Simulation summary

Task: estimate the r2SCAN meta-GGA result for the (11-20) surface of Ir₃B (R-3c, rhombohedral).
Answer: surface energy γ 2.00 J m-2

Q: What does r2SCAN meta-GGA give for the (10-14) surface of calcite-type ScBO3 (R-3c)?
A: The surface energy γ is 0.96 J m-2.

Q: What does r2SCAN+DMFT at 600 K with a fixed double counting give for Mo₂CrSi₂ (P4/mbm, tetragonal) (double counting: fixed, bands: r2scan, kelvin: 600)?
A: The DMFT magnetic-ion character of the band-edge states (lesser of the two edge values, 0 if there is no gap or a broad band defines it) is 0.00 %.

Task: estimate the r2SCAN meta-GGA result for Nb₂FeCo₂Sb₃ (R3m, rhombohedral).
Answer: volume 19.5 Å3/atom

Q: What does r2SCAN+rVV10 give for SiB₂O₅ (P3₁21, trigonal)?
A: The E_form is -2.73 eV/atom.

Q: What does r2SCAN meta-GGA give for Cs₄ScMg₃Mn₄Bi₈ (P4₂/mmc, tetragonal)?
A: The computed bandgap is 0.00 eV.

Q: What does r2SCAN meta-GGA give for lanthanum monofluoride (F-43m, cubic)?
A: The volume is 24.7 Å3/atom.

Task: estimate the r2SCAN meta-GGA result for ordered Cd₀.₂Zn₀.₈O (Pca2₁, orthorhombic).
Answer: mass per unit volume 6.00 g/cm^3, decomposition energy ΔEd (compound minus competing phases) 19 meV per atom and cohesive energy of the solid 3.66 eV/atom

Task: estimate the r2SCAN+rVV10 result for CdGeN2 (I-42d).
Answer: incompressibility 167 GPa

Task: estimate the r2SCAN meta-GGA result for ScTiPt₂ (P4/mmm, tetragonal).
Answer: largest local moment 0.42 μ_B, saturation magnetisation μ_0M_s 0.00 T, unsigned degree of spin polarisation at EF 0.00 % and ferromagnetic stabilization energy relative to the lowest competing magnetic order -16 meV per magnetic atom

Q: What does DFT (PBEsol) give for the (11-2) surface of MoCo (P2₁/m, monoclinic)?
A: The work function is 4.74 eV.

Task: estimate the r2SCAN meta-GGA result for FeCoAu2 (P4/nmm) (remark: the magnetic order is undecided).
Answer: largest local moment 3.16 μ_B, saturation magnetisation μ_0M_s 1.00 T, unsigned degree of spin polarisation at EF 36 % and ferromagnetic stabilization energy relative to the lowest competing magnetic order 0.0 meV per magnetic atom